Computed values

- (101)-oriented α-cristobalite SiO2 with a single-silanol surface concentration of 4.9 × 10¹⁴ cm⁻², C atom (in C3H8O3V; bonded to 3 H and C; one of 2 alike) of the adsorbed product of the step O-VO(OiPr)2* + H2O → O-VO(OH)(OiPr)* + iPrOH (earlier: VO(OiPr)3 binds at O-H and loses OiPr as iPrOH), coverage 0.61 per nm²: HSE06 ΔSCF on r2SCAN+rVV10 geometries (remark: its lab check passed, but had no case like this; the product may have lower forms) C 1s binding energy (referenced to the vacuum level of the adsorbate-free surface, calibrated to one measured line) 290.13 eV